Calculated properties

CaPt2AlSi (P4/nmm) / DFT-r2SCAN / density of states within about 0.2 eV of the Fermi level: 0.535 states/eV per atom / shear modulus (Hill average): 22.49 GPa / Young's modulus (Hill average): 63.72 GPa / elastic constant C11: 160.5 GPa / elastic constant C12: 90.02 GPa / elastic constant C13: 117.8 GPa
Zr3C2 (P4/mbm) / DFT-HSE06 / density of states within about 0.2 eV of the Fermi level: 0.487 states/eV per atom / shear modulus (Hill average): 114.3 GPa / Young's modulus (Hill average): 282.6 GPa / elastic constant C11: 359.6 GPa / elastic constant C12: 78.09 GPa / elastic constant C13: 96.65 GPa